First-principles data

low-density amorphous InGaZnO4 (4.75 g/cm³), O atom (bonded to 1 In, 1 Ga and 1 Zn; 2.89 Å from the defect) at an O vacancy holding one H (charge -1; as H on metal; the missing O was bonded to 2 In and 1 Ga; nearest metals Ga at 1.8 Å, In at 2.2 Å, Zn at 2.7 Å, Ga at 3.0 Å and In at 3.2 Å) / DFT (r2SCAN) (remark: such values missed their lab check; a learned potential made the glass; it may ionize in a larger cell; metals trap two of the electrons, and in HSE06 such forms are almost never as stable as charge +1) / C_Q (e²qQ/h) of ¹⁷O: -3.34 MHz / electric-field-gradient (EFG) asymmetry η: 0.81
gaseous MoCl3(NH2), name: amidotrichloromolybdenum / r2SCAN-D4//ωB97X-D3(BJ) (remark: the singlet is spin-contaminated, so the true gap is probably about twice this) / singlet–triplet electronic energy gap (E_S − E_T): 0.33 eV